First-principles data

RPBE//rev-vdW-DF2 run on CH2C(C)CH2* on Al-terminated NiAl(100) (remark: the same calculation in rev-vdW-DF2 missed its lab check) finished: formation energy (against CH4(g) and H2(g)) = 4.31 eV
r²SCAN run on HfZrO4 in Pc, W on Hf's site next to interstitial H, polar orthorhombic phase, Hf and Zr in alternate (001) planes, charge -1, C1 symmetry, atom: the defect's H, with 1 W, 2 O and 1 Zr as neighbours finished: single-atom (Einstein) wavenumber (stiffest axis, with all other atoms held) = 1903 cm-1, single-atom (Einstein) wavenumber (middle axis, with all other atoms held) = 1470 cm-1, single-atom (Einstein) wavenumber (softest axis, with all other atoms held) = 900 cm-1
ωB97M-V/SMD//B3LYP-D4 run on the first transition state in the aqueous cleavage of the Al-N bond of Al(OH)F(H2O)-NHAl(OH)2(H2O) (a cluster model of AlN) by HF2⁻, 3 further explicit waters, etchant at 1 mol/L, a path on which the metal first binds the new group; at this point: Al-F forms and H transfer finished: Al-N Wiberg bond order (bond to the leaving group) = 0.44, intrinsic atomic orbital charge on the central Al = 1.53 e, intrinsic atomic orbital charge on the leaving N = -1.06 e, Al-F Wiberg bond order (forming bond) = 0.12
PBEsol ΔSCF on r2SCAN+rVV10 geometries run on (10-10) surface of β-Si3N4 with NH2 and NH coverages of 4.5 and 4.5 nm⁻², Cl atom (bonded to Al; accepting an H bond from N; one of 3 alike) of intact adsorbed AlCl3, coverage 0.76 per nm² (remark: its lab check passed, but had no case like this) finished: core-level Cl 2p3/2 binding energy (from the vacuum level of the adsorbate-free surface, calibrated to one measured line) = 202.50 eV
HSE06 on r2SCAN geometries run on amorphous Ga-Zn oxide (Ga:Zn = 1:2), O atom (bonded to 1 Ga and 2 Zn at 1.82 to 1.98 Å), defect-free, quenched sample 7 (remark: such values missed their lab check; a learned potential made the glass; the sign means little, as η is near 1) finished: quadrupole coupling C_Q of ¹⁷O = 5.03 MHz
r²SCAN run on WC in P-6m2, WC-type structure, under a constant hydrostatic pressure of 8 GPa, in tension along [0001], other stresses relaxed, stress and strain counted from the hydrostatic state (remark: past the first instability in r2SCAN) finished: distance between the W-C neighbours that the load stretches most (at 15% tensile strain) = 2.301 Å, distance between the W-C neighbours that the load stretches most (at 17.5% tensile strain) = 2.322 Å, distance between the W-C neighbours that the load stretches most (at 20% tensile strain) = 2.343 Å, distance between the W-C neighbours that the load stretches most (at 22.5% tensile strain) = 2.364 Å, distance between the W-C neighbours that the load stretches most (at 25% tensile strain) = 2.384 Å, distance between the W-C neighbours that the load stretches most (at 27.5% tensile strain) = 2.406 Å
ωB97M-V/SMD//B3LYP-D4 run on aqueous cleavage of the B-O bond of [BF3-OSiH3]⁻ (a cluster model of borosilicate glass) by acid hydrolysis with H3O⁺, 3 further explicit waters, etchant at 1 mol/L, direct path with no adduct (remark: this method missed its lab check) finished: Gibbs energy barrier at 25 °C (largest rise from the reactants or any minimum reached first) = 100.4 kJ/mol, log10 of the Eyring rate per bond in s⁻¹ (25 °C, 1 mol/L of etchant) = -4.8, log10 of the second-order Eyring rate constant per bond in L mol⁻¹ s⁻¹ (25 °C, dilute limit) = -4.8
PW6B95-D3(BJ)//ωB97X-D3(BJ) run on protonolysis reaction PtF6 + CH3C(O)OH → Pt(CH3C(O)O)F5 + HF in the gas phase (remark: the same calculation in ωB97M-V missed its lab check on activation energies; strong spin-orbit coupling is left out) finished: activation enthalpy at 298 K (from separated reactants, triplet path) = -2.7 kJ/mol